DFT results

AgNiF₃ (No. 148) | r2SCAN+U | electron effective mass for density of states calculations: 0.34 m_e | Nc at 300 K: 4.9e+18 cm⁻³ | spacing of the two lowest conduction bands in the spin channel of the CBM: 2.26 eV | energy distance to the bottom of the conduction band of opposite spin: 0.09 eV | effective mass (holes): 4.2 m_e | mh* (DOS): 6.4 m_e
Mn₂Cu₂Al₃ (No. 65) | r2SCAN | bulk resistivity times mean free path along the axis where the product is largest: 32.3 ×10⁻¹⁶ Ω m²
Na₂Mg₃Cl₈ (No. 166) | r2SCAN | electron occupation of the 3p subshell per chlorine atom: 5.8 | occupied Cl 3p band center relative to the valence band maximum: -1.30 eV
LaY2Bi3 (P-3m1) | HSE06 | calculated band gap including spin-orbit coupling: 0.00 eV